DFT results

Formula; System; Functional; Remark; Result
V_Si near the SiO2/Si(001) interface, model 3; 2.0 Å into the Si from interface 2, at a site bonded to 4 Si; HSE06 hybrid DFT; one site in one model; "net spin moment, q = +2 0.00 μ_B; d_min(Si–Si) across the vacancy, q = +2 3.04 angstrom"
H interstitial near the amorphous HfO2/amorphous InGaZnO4 interface; 5.8 Å into the amorphous InGaZnO4 from interface 1, bonded to 1 O at charge +1, bonded to 1 Ga + 1 In + 1 Zn at charge -1; HSE06 hybrid DFT; one site in one model; "net spin moment, q = -1 0.00 μ_B; nearest-neighbor distance of the H atom, to Zn, charge state -1 1.645 angstrom; atomic charge of H in the intrinsic atomic orbital basis, charge state -1 -0.34 e"
adatom of Au on free-standing puckered monolayer SnSe; -; HSE06 hybrid DFT; such sites, shapes and spins missed their lab check; "μ_spin, net, at charge +1 0.0 μ_B; shortest Au–Se bond length, charge state +1 2.45 angstrom; h_Au above the outer atomic plane (q = +1) 0.22 angstrom; Bader charge of the Au atom in charge state +1 -0.16 e; μ_spin, net, at charge 0 1 μ_B; shortest Au–Se bond length, charge state 0 2.54 angstrom"
an O vacancy near the interface of SiO2 on 4H-SiC(11-20); 1.7 Å into the amorphous SiO2 from interface 2, at a site bonded to 2 Si; HSE06 hybrid DFT; "one site in one model; the carrier is trapped on other atoms nearby; the defect moves or rebonds away from this site"; "net spin moment, q = -2 0.00 μ_B; d_min(Si–Si) across the vacancy, q = -2 2.50 angstrom"
vacant O site near the boundary between non-crystalline Al2O3 and non-crystalline SiO2; 1.4 Å into the amorphous SiO2 from interface 2, at a site bonded to 1 Al + 1 Si; HSE06 hybrid DFT; one site in one model; "net spin moment, q = 0 0.00 μ_B; shortest Si-Al distance across the vacancy in charge state 0 2.48 angstrom"
substrate-free 1L 2H-MoTe2 containing an intralayer Cu interstitial; -; HSE06 hybrid DFT; such sites, shapes and spins missed their lab check; "μ_spin, net, at charge -1 2 μ_B; shortest Cu–Mo bond length, charge state -1 2.46 angstrom; Bader charge of the Cu atom in charge state -1 -0.12 e"
Si vacancy near the interface of HfO2/SiO2 on Si0.75Ge0.25(001) strained to Si; 7.3 Å into the Si0.75Ge0.25 from interface 1, the upper (001) face of Si0.75Ge0.25 against SiO2, at a site bonded to 2 Ge + 2 Si; HSE06 hybrid DFT; one site in one model; "net spin moment, q = +2 0.00 μ_B; d_min(Ge–Ge) across the vacancy, q = +2 3.36 angstrom"
a Si vacancy near the interface of HfO2 on Si(001); 8.5 Å into the Si from interface 1, the upper (001) face of Si against HfO2, at a site bonded to 4 Si; HSE06 hybrid DFT; one site in one model; "net spin moment, q = +2 0.00 μ_B; d_min(Si–Si) across the vacancy, q = +2 3.65 angstrom"
an O vacancy with added NH near the interface of amorphous Al2O3 on amorphous InGaZnO4; 0.4 Å into the amorphous Al2O3 from interface 2; HSE06 hybrid DFT; "one site in one model; the passivant doesn't stay bonded at the defect"; "net spin moment, q = +1 1 μ_B; largest local magnetic moment by Hirshfeld analysis, on N, charge state +1 0.66 μ_B"
SiO2 on Si0.75Ge0.25(110) strained to Si; Si dangling bond (backed by three Si, a centre of the Pb family) with N in place of the Si near the interface, 0.8 Å into the Si0.75Ge0.25 from interface 2; HSE06 hybrid DFT; one site in one model; "net spin moment, q = 0 0.00 μ_B; nearest-neighbor distance of the N atom, to Si, charge state 0 1.809 angstrom; atomic charge of N in the intrinsic atomic orbital basis, charge state 0 -1.01 e"
an adatom of Ti on free-standing monolayer 2H-WTe2; -; HSE06 hybrid DFT; "the same atoms are lower as another defect; such sites, shapes and spins missed their lab check"; "μ_spin, net, at charge +2 2 μ_B; shortest Ti–Te bond length, charge state +2 2.72 angstrom; h_Ti above the outer atomic plane (q = +2) 1.66 angstrom; Bader charge of the Ti atom in charge state +2 1.24 e; μ_spin, net, at charge +1 3 μ_B; shortest Ti–Te bond length, charge state +1 2.82 angstrom"
an O vacancy near the interface of amorphous Al2O3 on amorphous InGaZn4O7; 0.1 Å into the amorphous Al2O3 from interface 1, at a site bonded to 2 Al + 2 Zn; HSE06 hybrid DFT; one site in one model; "net spin moment, q = +1 1 μ_B; shortest Al-Zn distance across the vacancy in charge state +1 2.74 angstrom; largest local magnetic moment by Hirshfeld analysis, on Zn, charge state +1 0.28 μ_B"
O vacancy near the interface of HfO2 on SiO2 on Si(001); 2.7 Å into the amorphous HfO2 from interface 2, the first interface of SiO2 with HfO2, at a site bonded to 3 Hf; HSE06 hybrid DFT; one site in one model; "net spin moment, q = +2 0.00 μ_B; d_min(Hf–Hf) across the vacancy, q = +2 3.68 angstrom"
N dangling bond (backed by two Al and one Ga) with added H near the interface of SiO2 on the polar faces of Al0.25Ga0.75N; 1.0 Å into the Al0.25Ga0.75N from interface 2, the N face, (000-1), of Al0.25Ga0.75N against SiO2; HSE06 hybrid DFT; one site in one model; net spin moment, q = 0 0.00 μ_B
Ga-site In in free-standing GaSe single layer; -; HSE06 hybrid DFT; such sites, shapes and spins missed their lab check; "μ_spin, net, at charge 0 0.0 μ_B; shortest In–Ga bond length, charge state 0 2.60 angstrom; Bader charge of the In atom in charge state 0 0.80 e; μ_spin, net, at charge -1 1 μ_B; shortest In–Ga bond length, charge state -1 2.61 angstrom; Bader charge of the In atom in charge state -1 0.67 e"
O substituting for S in free-standing monolayer 1T-SnS2; -; HSE06 hybrid DFT; such sites, shapes and spins missed their lab check; "μ_spin, net, at charge +2 0.0 μ_B; shortest O–Sn bond length, charge state +2 2.13 angstrom; Bader charge of the O atom in charge state +2 -1.25 e; μ_spin, net, at charge 0 0.0 μ_B; shortest O–Sn bond length, charge state 0 2.15 angstrom; Bader charge of the O atom in charge state 0 -1.27 e"
Y on W's site beside a vacancy of S in free-standing monolayer 2H-WS2; -; HSE06 hybrid DFT; "the spin is unsure; may be a broken-symmetry spin state; such sites, shapes and spins missed their lab check"; "μ_spin, net, at charge +1 0.0 μ_B; μ_spin, net, at charge -1 0.0 μ_B"
intralayer Ni interstitial in free-standing monolayer 1T-PtSe2; -; HSE06 hybrid DFT; "the spin is unsure; such sites, shapes and spins missed their lab check"; μ_spin, net, at charge -1 3 μ_B
vacant O site near the boundary between non-crystalline Al2O3 and non-crystalline In3GaZn2O8; 6.7 Å into the amorphous In3GaZn2O8 from interface 2, at a site bonded to 4 In; HSE06 hybrid DFT; "one site in one model; the defect moves or rebonds away from this site"; "net spin moment, q = +2 0.00 μ_B; d_min(In–In) across the vacancy, q = +2 3.31 angstrom"
dangling bond on an As atom bonded to one Al, one Ga and one In, near the interface of Al2O3 with As-terminated In0.5Ga0.5As(001); 1.1 Å into the In0.5Ga0.5As from interface 1, the upper As-terminated (001) face of In0.5Ga0.5As against Al2O3; HSE06 hybrid DFT; one site in one model; "net spin moment, q = 0 1 μ_B; nearest-neighbor distance of the As atom, to Al, charge state 0 2.427 angstrom; atomic charge of As in the intrinsic atomic orbital basis, charge state 0 -0.21 e; largest local magnetic moment by Hirshfeld analysis, on As, charge state 0 0.42 μ_B"
Ge dangling bond (backed by two Ge and one O) with added OH near the interface of HfO2 on Ge(001); 0.3 Å into the Ge from interface 2, the lower (001) face of Ge against HfO2; HSE06 hybrid DFT; "one site in one model; the passivant also bonds to other atoms"; net spin moment, q = 0 0.00 μ_B
near-interface O vacancy in a-Al2O3/β-Ga2O3(-201); 0.7 Å into the amorphous Al2O3 from interface 2, at a site bonded to 2 Al + 2 Ga; HSE06 hybrid DFT; one site in one model; "net spin moment, q = +1 1 μ_B; d_min(Ga–Ga) across the vacancy, q = +1 2.97 angstrom; largest local magnetic moment by Hirshfeld analysis, on Ga, charge state +1 0.21 μ_B"
an O vacancy with 2 Al in place of 2 Hf beside it near the interface of amorphous HfO2 on amorphous In2O3; 5.4 Å into the amorphous HfO2 from interface 1; HSE06 hybrid DFT; one site in one model; net spin moment, q = 0 0.00 μ_B
N on O's site with added H near the interface of amorphous SiO2 on amorphous InGaZnO4 (model 2); 1.8 Å into the amorphous SiO2 from interface 1; HSE06 hybrid DFT; one site in one model; net spin moment, q = 0 0.00 μ_B
one O2 molecule on free-standing graphene with a six-atom hole (one ring) whose 6 rim atoms are replaced by O; at the transition state for passing through; RPBE-D3(0) on r2SCAN+rVV10 geometries; -; total m_spin 2 μ_B
one Cl atom on free-standing monolayer h-BN with a divacancy; where it lands; rev-vdW-DF2 on r2SCAN+rVV10 geometries; bonds of the sheet break open; total m_spin 1 μ_B
one O2 molecule on free-standing monolayer 1H-WSe2 with two Se vacancies, one in each face and as close as they can be; dissociated and chemisorbed; r2SCAN+rVV10; one such state, which may not be the lowest; total m_spin 0.00 μ_B
N vacancy in the near-interface region of a SiO2/Si3N4 heterostructure; 6.2 Å into the amorphous Si3N4 from interface 2, at a site bonded to 3 Si; HSE06 hybrid DFT; one site in one model; "net spin moment, q = +2 1 μ_B; d_min(Si–Si) across the vacancy, q = +2 3.32 angstrom; largest local magnetic moment by Hirshfeld analysis, on Si, charge state +2 0.61 μ_B"
N dangling bond (backed by three Ga) with O in place of the N near the interface of Al2SiO5 on GaN(0001); 1.2 Å into the GaN from interface 2, the N face, (000-1), of GaN against Al2SiO5; HSE06 hybrid DFT; one site in one model; "net spin moment, q = +1 1 μ_B; nearest-neighbor distance of the O atom, to Ga, charge state +1 1.894 angstrom; atomic charge of O in the intrinsic atomic orbital basis, charge state +1 -0.73 e; largest local magnetic moment by Hirshfeld analysis, on N, charge state +1 0.73 μ_B"
an extra Ru atom in hydrogenated amorphous silicon carbide (SiC:H) with 42% H; charge -1, mean over cells' lowest sites; r2SCAN meta-GGA; the glass is a bond-switching model; N↑ − N↓ 1 μ_B
Al adatom defect on a suspended 1T-ZrSe2 monolayer; -; HSE06 hybrid DFT; "a carrier spreads over the cell; such sites, shapes and spins missed their lab check"; "μ_spin, net, at charge 0 1 μ_B; shortest Al–Se bond length, charge state 0 2.70 angstrom; h_Al above the outer atomic plane (q = 0) 1.64 angstrom; Bader charge of the Al atom in charge state 0 0.95 e"
interstitial H near the interface of monoclinic HfO2(001) on amorphous SiO2; 0.9 Å into the amorphous SiO2 from interface 1, bonded to 1 O at charge +1, bonded to 1 Si at charge -1; HSE06 hybrid DFT; one site in one model; "net spin moment, q = -1 0.00 μ_B; nearest-neighbor distance of the H atom, to Si, charge state -1 1.44 angstrom; atomic charge of H in the intrinsic atomic orbital basis, charge state -1 -0.18 e"